Simulation summary

Within r²SCAN+rVV10 shifted to the HSE06 gap, trigonal Cl<sub>6</sub>MgNaPb (P-31c) is found to have a refractive index at 589 nm (across c) of 2.41 and a refractive index at 589 nm (along c) of 2.17. CaIn2S4 (Imma) was studied in r²SCAN shifted to the HSE06 gap, where its refractive index at 589 nm (along a) equals 2.58, its refractive index at 589 nm (along b) equals 2.64 and its refractive index at 589 nm (along c) equals 2.61. Within r²SCAN+rVV10 shifted to the HSE06 gap, Li3Nd2SmTe6 (C2/m) is found to have a refractive index at 589 nm (perpendicular to the ab plane) of 3.12, a refractive index at 589 nm (along b) of 3.35 and a refractive index at 589 nm (along a) of 3.35. orthorhombic Br<sub>7</sub>Na<sub>2</sub>RbSn<sub>2</sub> (Imm2) was studied in r²SCAN+rVV10 shifted to the HSE06 gap, where its refractive index at 589 nm (along a) equals 2.64, its refractive index at 589 nm (along b) equals 2.36 and its refractive index at 589 nm (along c) equals 2.53. Within r²SCAN shifted to the HSE06 gap, Li3NpV2Se6 (P-1) is found to have a refractive index at 589 nm (at 30° from a) of 2.57, a refractive index at 589 nm (nearly perpendicular to the ab plane) of 2.83 and a refractive index at 589 nm (at 59° from b) of 3.31. monoclinic Rb<sub>2</sub>S<sub>4</sub>TbY (P2/m) was studied in r²SCAN+rVV10 shifted to the HSE06 gap, where its refractive index at 589 nm (perpendicular to the ab plane) equals 2.17, its refractive index at 589 nm (along a) equals 2.28 and its refractive index at 589 nm (along b) equals 2.28. monoclinic Ga<sub>2</sub>STe<sub>2</sub> (Cc) was studied in r²SCAN+rVV10 shifted to the HSE06 gap, where its refractive index at 589 nm (at 30° from c) equals 3.08, its refractive index at 589 nm (along b) equals 3.31 and its refractive index at 589 nm (at 59° from a) equals 3.59. Within r²SCAN shifted to the HSE06 gap, monoclinic Ba<sub>2</sub>O<sub>6</sub>RuTh (C2/m) is found to have a refractive index at 589 nm (along b) of 2.20, a refractive index at 589 nm (at 6° from c) of 2.22 and a refractive index at 589 nm (nearly perpendicular to the bc plane) of 2.32.